Calculated properties

compound & system & method & remark & result \\
\hline
baddeleyite-type HfO2 & pair made of Ca substituting for Hf and the O vacancy, on O bonded to 3 Hf at 2.08 Å on average, magnetization 0 μB per cell at charge +2 and 1 μB per cell at charge +1, not the lowest-energy form at charge +1 & DD-r2SCAN & one charge is never the lowest (negative U); from an extrapolated curve; such barriers missed their lab check, and real ones can be far lower & classical electron trapping barrier from configuration-coordinate potential energy curves, defect charge +2 before capture 0.29 eV \\
amorphous-phase SiO2, θ(F) = 4.1 nm⁻² & ligand transfer F* + GeCl4 → Cl* + GeFCl3, which hands Cl to a top Si atom (originally bonded to 3 O and 1 F), cell area 1.45 nm² & transition-state theory on ωB97M-V//r2SCAN+rVV10 & r2SCAN+rVV10 missed its lab check on barriers; one patch of a glass that a learned potential made; the surface is metastable, as it has a lower form & base-10 logarithm of the forward rate per unoccupied site in s⁻¹, from the gas at 1 Torr, 150 °C -18.4; base-10 logarithm of the forward rate per unoccupied site in s⁻¹, from the gas at 1 Torr, 250 °C -14.7; base-10 logarithm of the forward rate per unoccupied site in s⁻¹, from the gas at 1 Torr, 350 °C -12.2; log10 k (k in s⁻¹) at 150 °C, starting from the adsorbed state -13.4; log10 k (k in s⁻¹) at 250 °C, starting from the adsorbed state -8.6; log10 k (k in s⁻¹) at 350 °C, starting from the adsorbed state -5.3 \\
I adatom on Ir(111) already carrying 2.9 CH2CHCH2 species/nm² & A = 1.03 nm² & rev-vdW-DF2 & this method missed its lab check on clean surfaces & energy of adsorption (negative = exothermic) -2.90 eV; ΔE_ads relative to the clean surface (positive = weaker adsorption) 0.22 eV \\
amorphous indium zinc oxide with an atomic In:Zn ratio of 2:1 & Zn atom (bonded to 3 O; to 4 O without the defect; 1.82 Å from the defect) at an O vacancy (charge 0; the missing O was bonded to 3 In and 1 Zn; nearest metals In at 1.6 Å, Zn at 1.8 Å, In at 2.0 Å, In at 2.9 Å and In at 3.7 Å) & r²SCAN & not checked against measurements; a learned potential made the glass; includes a lasting rearrangement of the glass; with the core hole its sign may differ & initial-state contribution to the Zn 1s binding energy shift from the average over Zn atoms in the defect-free film 0.38 eV; Zn 1s binding energy shift in the initial-state approximation, relative to the same atom without the defect 0.52 eV \\
beta-N4Si3 & vanadium substituting for Si, charge -2, spin 3/2, about Cs symmetry, nucleus: N with 2 Si at 1.63 to 1.65 Å and 1 V at 1.98 Å, 1.98 Å from the atom with the most spin, mean of 2 alike & HSE & - & l = 1 component of the spin population in the atom's PAW sphere -0.005 electrons \\
clean GaSb(110) & reaction N (adatom) + Sb (top layer) → N (top layer) + Sb (adatom) (incorporation of an adatom), 1.58 nm² cell & r2SCAN+rVV10 & includes a rearrangement of the surface & ⟨r⟩ of the N–host bonds with N embedded in the topmost layer 1.88 Å \\
Si(001)-2×1 with adsorbed H on all spectator sites & band of the Si-Ge stretch of GeH3 bonded to Si (mixed with the motion of the slab's own bonds; one mode per cell) at the reacting site after the step Ge2H6(g) → GeH3* + GeH3* (at the two atoms of one dimer (bare Si and bare Ge)), simulation cell of 2.4 nm² & rev-vdW-DF2 & not checked against measurements; the product may have lower forms; less sure, as it couples to atoms that were held & IR intensity per cell with the field normal to the surface 0.0 km/mol \\
CuAu-I ordered As2GaIn & pair made of Be substituting for Ga and a H interstitial defect, In and Ga in alternate (001) planes (the real alloy is mostly random), charge 0, Cs symmetry, local vibrational mode: the 2nd highest of 6 & RPBE at r2SCAN's lattice & the cell may be too small & harmonic vibrational frequency (64-site supercell, single k-point) 552 cm⁻¹ \\